Calculated properties

Y2C3 (I-43d), -0.5% uniaxial strain along [111] by DFT (PBEsol) -> electronic DOS in a window of about ±0.4 eV centered on the Fermi energy 0.353 states/eV per atom, strain energy per atom -0.015 meV per atom, uniaxial tensile stress (negative in compression) -0.400 GPa
cubic LiAg3Cl4 (#215) by GFN1-xTB (tight binding) (remark: doubtful) -> hole effective mass m_h* harmonically averaged over directions 3.701 m0
trigonal Ga3PAs2 (#156) by DFT (PBEsol) -> hole effective mass m_h* harmonically averaged over directions 0.139 m0
Mg2Pt3Zn (R-3m) by MACE-MPA-0 (machine-learned potential) -> bulk modulus 126 GPa
orthorhombic Ni2GeSi (#31), uniaxially strained by -1.5% along [100] by DFT (PBE) -> electronic DOS in a window of about ±0.2 eV centered on the Fermi energy 0.287 states/eV per atom, strain energy per atom 0.748 meV per atom, uniaxial tensile stress (negative in compression) -0.823 GPa
monoclinic Hf2ZrC3 (#12) by r2SCAN meta-GGA -> density 10.59 g/cc, ⟨d_NN⟩ 2.325 angstrom
cubic K2TaBiO6 (#225) by DFT (PBEsol) -> density 6.934 g/cc, ⟨d_NN⟩ 2.169 angstrom, lattice parameter along the a axis 8.145 angstrom, ⟨d_NN⟩ (Bi site, 6-fold coordination) 2.096 angstrom
orthorhombic ScAgCrO4 (#74) by r2SCAN meta-GGA -> net magnetic moment μ 0.29 μB per atom
hexagonal NbN (#186) by SevenNet-0 (machine-learned potential) -> Debye characteristic temperature from elastic data 349.4 K; vs lab value: NbN (phase not stated): Debye temperature 309 K
Heusler Ru2FeSi by DFT (PBE) -> volume per atom 12.9 Å³/atom
Mg2Sn2GeO8 (C2/m) by rigid-ion Morse (force field) -> frequency of the lowest Γ-point optical mode (negative values denote imaginary frequencies) 81.29 cm⁻¹
rhombohedral Li8HfO6 (#148) by revTPSS (remark: doubtful: it includes the strain energy of another functional's geometry) -> heat of formation -2.28 eV atom⁻¹
gamma-Ge3N4 by HSE06@PBE -> calculated minimum direct band gap 3.392 eV
monoclinic WMoSi4 (#12), (001) plane strained biaxially by -3% by DFT (PBEsol) -> volume per atom 12.7 Å³/atom
trigonal Ni6AuCu2Sn3 (#164), (0001) plane strained biaxially by +2% by DFT (PBEsol) -> (0001) out-of-plane strain -1.310 %
trigonal Sn2Sb2O5 (#164), keeping the Ge2Sb2O5 lattice by DFT-LDA -> electronic DOS in a window of about ±0.2 eV centered on the Fermi energy 0.128 states/eV per atom
trigonal CoPdNi (#156) by DFT (PBE) -> volume per atom 12.6 Å³/atom
Ir8GeSi7 (Cm) by MACE-MPA-0 (machine-learned potential) -> heat of formation -0.66 eV atom⁻¹
HfSnO4 (Cmmm), +1.2% uniaxial strain along [001] by optB88-vdW -> calculated energy gap 2.42 eV
wurtzite InAs by GFN1-xTB (tight binding) -> bulk modulus 53 GPa; vs lab value: InAs (cubic, F-43m): bulk modulus 58 GPa
hexagonal VReS2Te2 (#187) by r2SCAN+D3(BJ) (remark: doubtful: it includes the strain energy of another functional's geometry) -> heat of formation -0.34 eV atom⁻¹
cubic ZrPtGe (#216) by DFT-LDA -> bulk modulus 168 GPa
SnSi2 (Cm), on the lattice of GeSi2 by PET-MAD-S 1.6 (machine-learned potential) -> bulk modulus 132 GPa
rocksalt InN (#225), under uniaxial strain of +1.6% in the [001] direction, other dimensions fixed by DFT (PBE) -> strain energy per atom 2.264 meV per atom, uniaxial tensile stress (negative in compression) 3.636 GPa